Computed values

tetra-auricupride (CuAu), (110) facet, thickness t = 6.1 Å | PBE | specific surface energy: 1.10 J/m²
BaCO3 in C2/m, B substituting for C, 16.7% B | PBE0@PBE (remark: doubtful) | cell spin magnetic moment: 0.985 μB | maximum local spin moment: 0.174 μB
BiSnSbTe4 in R3m, sheet, 2 layers thick | r²SCAN+rVV10 (remark: doubtful) | electron affinity: 4.38 eV
ordered Hf0.5Zr1.5NbN3 in P-6m2 | MACE-MPA-0 (machine-learned potential) | K0: 295 GPa
Ir3ThB2 in P6/mmm, substitutional Ru on the Ir site, 1/18 substitution | r²SCAN | lattice parameter a: 5.470 angstrom | lattice parameter c: 3.218 angstrom | average distance from the dopant site to its 4 nearest neighbors: 2.258 angstrom | relative change in volume per atom: -0.168 %
ordered Zn0.5Hg0.5S0.5Se0.5 in P3m1, (11-20) facet, thickness t = 4.1 Å | PBE+D3(BJ) (remark: doubtful: it includes the strain energy of another functional's geometry) | specific surface energy: 0.33 J/m²
MoSiC2 in P63mc, (11-20) facet, thickness t = 7.7 Å | r²SCAN | specific surface energy: 1.96 J/m²
ordered Mg0.25Cd0.5Zn0.25S in Pm, neutral Cd-on-Zn antisite defect, 32-atom host supercell, chemical potentials taken from the elemental phases | r²SCAN | defect formation enthalpy ΔHf: 0.18 eV
Mg2BrCl3 in C2/m, sheet, 1 layer | SevenNet-l3i5+D3(BJ) (machine-learned potential) | cleavage energy: 0.17 J/m²
BeZrSi in P63/mmc, (11-20) facet, thickness t = 9.3 Å | PBE | specific surface energy: 2.32 J/m²
tantalum diselenide in P63/mmc, sheet, 1 monolayer | LDA | ΔEf: -0.78 eV per atom
AlIn2As3 in Cc, (010) facet, thickness t = 12.8 Å | MACE-MPA-0 (machine-learned potential) | specific surface energy: 0.53 J/m²
tantala in Pmmn, (010) facet, thickness t = 19.7 Å | PBE0@PBE | electron affinity: 3.72 eV; vs experimental value: Ta2O5 (phase not stated): electron affinity = 3.2 eV
Ga2PN in P-4m2 | PBE | cell volume per atom: 16.0 Å3/atom
AlB2-type zirconium diboride, (11-20) facet, thickness t = 6.3 Å | r²SCAN | vacuum work function: 3.95 eV; vs experimental value: ZrB2 (P6/mmm): work function = 3.67 eV (extrapolated to 0 K; increases linearly with temperature, thermionic emission)
Sn6Nb6Y in P6/mmm | r²SCAN | electronic density of states near the Fermi level (within about 0.4 eV): 0.378 states/eV per atom
In2NP in P3m1, (11-20) facet, thickness t = 7.8 Å | MACE-MPA-0+D3(BJ) (machine-learned potential) | specific surface energy: 0.72 J/m²
Zn2MgSe3 in P3m1 | r²SCAN | cell volume per atom: 23.8 Å3/atom
Al2NiRu in P4/mmm, (110) facet, thickness t = 4.2 Å | LDA | electronic density of states near the Fermi level (within about 0.2 eV): 0.852 states/eV per atom
bcc Fe in Im-3m, (111) surface, 4.9 Å film | LDA | magnetic moment: 2.65 Bohr magnetons per atom
SnGe7 in P-43m, neutral O interstitial, 32-atom cell, Ge-rich | r²SCAN (remark: doubtful: it includes the strain energy of another functional's geometry) | defect formation enthalpy ΔHf: -1.70 eV
ordered Sc0.5In0.5N in P4/mmm | LAK | GH: 118.1 GPa | polycrystalline Young's modulus (Hill): 292.3 GPa | mixing energy relative to InN and ScN in the Fm-3m structure: 61.26 meV atom⁻¹ | Poisson's ratio (Voigt–Reuss–Hill average): 0.237 | longitudinal acoustic velocity (polycrystalline average): 7.380 km/s | shear sound speed (polycrystalline): 4.331 km/s
ordered AlP0.75As0.25 in Cm, (010) facet, thickness t = 7.8 Å | PBE | electron affinity: 4.34 eV
Nb2AlScO8 in C222 | PBEsol | ΔEf: -3.01 eV per atom
RuMoSi in F-43m, (110) facet, thickness t = 6.1 Å | r²SCAN | specific surface energy: 2.62 J/m²
Li6SbBi in R-3m, substitutional Sn on the Bi site, biaxial ε∥ = -0.5% in (0001) ({111} in cubic indices), 1/4 substitution | PBEsol (remark: doubtful) | cell spin magnetic moment: 0.389 μB | maximum local spin moment: 0.039 μB
ZnCuNiTi in P4mm, substitutional Fe on the Ni site, dopant: Fe, 12.5% | PBE | electronic density of states near the Fermi level (within about 0.4 eV): 0.762 states/eV per atom
ordered Ga0.5Al0.5P in P3m1, neutral Ga-site vacancy, 36-atom host supercell, chemical potentials taken from the elemental phases | r²SCAN (remark: doubtful) | defect formation enthalpy ΔHf: 4.80 eV
CoAl4 in I4/m, (001) surface, 7.5 Å film | PET-OMat-S (machine-learned potential) | specific surface energy: 0.97 J/m²
Ti2CN in R-3m, neutral N-on-C antisite defect, 28-atom host supercell, chemical potentials taken from the elemental phases | LDA (remark: doubtful: it includes the strain energy of another functional's geometry) | defect formation enthalpy ΔHf: -2.51 eV
ordered Hf0.5Zr0.5C in P4/mmm, (110) facet, thickness t = 4.7 Å | PBEsol (remark: doubtful: it includes the strain energy of another functional's geometry) | specific surface energy: 1.98 J/m²
ordered W0.75Mo0.25S2 in P-6m2, neutral Mo-site vacancy, 48-atom supercell | LDA (remark: doubtful: the moment doesn't fit the electron count, so bands are partly filled on this k-mesh) | computed E_gap (HOMO-LUMO): 0.000 eV